Calculated properties

wurtzite ZnSe (space group P63mc), (11-20) surface, 4.0 Å film by GGA-PBEsol -> IP 6.02 eV; vs experimental value: ZnSe (F-43m): ionisation energy = 6.82 eV (vacuum-cleaved surface)
SnGe2N4 (space group Cc, monoclinic) by GGA-PBE -> cell parameter a 7.004 Å, b 10.16 Å, length of lattice vector c 6.123 Å
MgPd5P (space group P4/mmm, tetragonal), lithium-on-magnesium substitution (Li_Mg), 1/4 substitution by LDA (remark: doubtful: it includes the strain energy of another functional's geometry) -> substitution energy 1.29 eV
dinickel boride (Ni2B) (space group I4/mcm, tetragonal), nitrogen-on-boron substitution (N_B), 1/8 substitution by WC -> near-Fermi-level density of states (DOS, window half-width ≈ 0.4 eV) 0.678 states/eV per atom
Ni2CuAl3(010) surface (space group Cmmm, orthorhombic), t_film = 18.4 Å by GGA-PBE (remark: doubtful: it includes the strain energy of another functional's geometry) -> surface energy per unit area 1.43 J/m2
CoIrNi2Si8 (space group R-3m, rhombohedral) by r²SCAN (remark: doubtful: the cell and its end members may not have kept one structure) -> excess enthalpy over a mechanical mixture of R-3m CoNiSi4 and R-3m IrNiSi4 8.320 meV atom⁻¹
RuPt2RhNi2 (space group C2, monoclinic) by SevenNet-0 (machine-learned potential) -> bulk modulus B 256 GPa
CsI, (110) film, about 10 Å thick by r²SCAN -> conduction band minimum below the vacuum level 1.18 eV
Na2PdC2 (space group P-3m1, trigonal), rhodium-on-palladium substitution (Rh_Pd), 1/6 substitution by r²SCAN -> total spin magnetic moment of the cell 0.999 μ_B, maximum local spin moment 0.679 μ_B
Al4GaN5 (space group R3m), neutral Ga vacancy, 40-atom cell, from the pure elements by MACE-MPA-0 (machine-learned potential) -> E_form 6.89 eV
FeAl2F9 (space group P-3m1) by HSE03 -> calculated band gap 4.92 eV
YAuPb(110) surface (space group F-43m, cubic), t_film = 7.1 Å by GGA-PBEsol -> electron work function 4.09 eV
TaW3Si8(010) surface (space group Cmmm, orthorhombic), t_film = 7.9 Å by LDA -> near-Fermi-level density of states (DOS, window half-width ≈ 0.2 eV) 0.606 states/eV per atom
Cd2HgZnS4 (space group Amm2, orthorhombic) by HSE (remark: doubtful: it includes the strain energy of another functional's geometry) -> excess enthalpy over a mechanical mixture of Amm2 Cd3ZnS4 and Amm2 Hg3ZnS4 0.850 meV atom⁻¹
Zn3SO2(110) surface (space group Cmc2_1, orthorhombic), t_film = 10.4 Å by PET-OMat-S (machine-learned potential) -> surface energy per unit area 0.53 J/m2
TaVB4 (space group Immm, orthorhombic) by GGA-PBEsol -> near-Fermi-level density of states (DOS, window half-width ≈ 0.4 eV) 0.387 states/eV per atom
orthorhombic CaTiO3 (space group Pnma), (001) surface, 8.0 Å film by r²SCAN -> IP 6.40 eV
Hf3P2 (space group Pnma), Nb substituting for Hf (site 1 of 3), 1 in 24 by PET-MAD-S 1.6 (machine-learned potential) -> substitution energy 0.48 eV
In3PAs2 (space group Imm2, orthorhombic), neutral indium-site vacancy (V_In) (next to 3 As and 1 P), 30-atom supercell, referenced to the pure elements by AM05 (remark: doubtful: it includes the strain energy of another functional's geometry) -> E_form 3.56 eV
R-manganese dioxide(001) surface, t_film = 9.3 Å by PW91 (remark: not the ground state) -> IP 6.41 eV
Al2In2P2AsSb (space group Pm, monoclinic) by revTPSS -> mh* (harmonic average over directions) 0.171 m₀, excess enthalpy over a mechanical mixture of Pm In4P2AsSb and Pm Al4P2AsSb 14.20 meV atom⁻¹
WGeSi, thin film exposing the (001) face, ~12 Å thick ({101} of the parent tetragonal lattice) by GGA-PBE -> calculated band gap 0.00 eV
KRbNO8Br (space group F222, orthorhombic) by GGA-PBE -> cell parameter a 7.709 Å, b 7.710 Å, length of lattice vector c 14.04 Å, ρ 2.758 g/cc, mean NN distance 1.761 Å, average nearest-neighbor distance around Rb (CN = 12) 3.180 Å
Si3C (space group P3m1), (11-20) surface, 8.4 Å film by r²SCAN -> mean NN distance 1.983 Å, z_max − z_min of the slab's atomic positions 8.013 Å, shortest interatomic distance 1.807 Å
Bi4Sb4Se3STe8, atomically thin sheet by GGA-PBE (remark: doubtful) -> conduction band minimum below the vacuum level 3.24 eV
ordered AlP0.75Sb0.25 (space group R3m, rhombohedral) by GGA-PBEsol (remark: doubtful: the gap is so narrow that the bands may be crossed or inverted) -> calculated band gap 0.03 eV
Mg3NiC4(010) surface (space group Immm, orthorhombic), t_film = 4.3 Å by r²SCAN -> calculated smallest direct gap 0.766 eV
PbCaTi2O6 (space group I-42m, tetragonal) by SevenNet-l3i5+D3(BJ) (machine-learned potential) -> formation enthalpy -2.78 eV per atom
Pd2GeSi (space group Pmc21) by GGA-PBE -> atomic volume 16.0 Å³/atom
LaNiSi(110) surface (space group I4_1md, tetragonal), t_film = 7.3 Å by GGA-PBEsol -> electron work function 3.44 eV
TiNbH4 (space group R-3m, rhombohedral), neutral titanium-site vacancy (V_Ti), 24-atom supercell, referenced to the pure elements by GGA-PBEsol -> E_form 2.52 eV
MnNiTi2O6 (space group R3), neutral Mn vacancy, 40-atom cell, from the pure elements by GGA-PBE -> E_form 2.18 eV